| compound | space group | case | method | remark | result |
|---|---|---|---|---|---|
| C3I3As3 | R-3c | under 3 GPa pressure | rVV10 | - | hole mass (harmonic mean over directions) 0.827 m_e |
| Pb2MgZnSe4 | Pm | - | PBEsol | - | hole mass (harmonic mean over directions) 0.589 m_e |
| Rb2Zn3Cd5P2As4 | Fmm2 | - | r²SCAN | - | hole mass (harmonic mean over directions) 0.277 m_e |
| Nb2Re2S7Te | Pm | +1.5% [010] uniaxial strain, lateral dimensions fixed | HLE17 | doubtful: the gap is so narrow that the bands may be inverted | hole mass (harmonic mean over directions) 1.893 m_e |
| Al3Sc2In2N7 | I4/mmm | -0.75% biaxial strain in the (001) plane | PBEsol | - | hole mass (harmonic mean over directions) 0.514 m_e; energy relative to the unstrained cell 1.496 meV/atom; mean in-plane stress, positive in tension -2.917 GPa |
| CsIBr6 | P-1 | - | r²SCAN | - | hole mass (harmonic mean over directions) 1.260 m_e |
| Rb4ZrTiAs4 | I222 | - | r²SCAN | - | hole mass (harmonic mean over directions) 0.412 m_e; shear modulus (Hill average) 8.08 GPa; Young's modulus (Hill average) 21.59 GPa; Poisson's ratio (Hill average) 0.336; longitudinal speed of sound in a polycrystal 3.000 km/s |
| C2N2Se3 | Pnma | - | r2SCAN+D4 | - | hole mass (harmonic mean over directions) 1.371 m_e |
| HfO2 | Pbcn | -1.5% uniaxial strain along [001] | MS-PBEl | doubtful | hole mass (harmonic mean over directions) 2.743 m_e |
| silyl chloride | Cmc2_1 | - | HSE12 | doubtful | hole mass (harmonic mean over directions) 1.713 m_e |
| Zn3In2Se6 | R3 | +2.25% uniaxial strain along [11-20] | PBEsol | - | hole mass (harmonic mean over directions) 0.280 m_e; energy relative to the unstrained cell 2.171 meV/atom; uniaxial stress, positive in tension 1.295 GPa |
| CaPb2Te3 | Immm | - | LDA | - | hole mass (harmonic mean over directions) 0.168 m_e; shear modulus (Hill average) 26.88 GPa; Young's modulus (Hill average) 67.94 GPa; Poisson's ratio (Hill average) 0.264; longitudinal speed of sound in a polycrystal 3.416 km/s |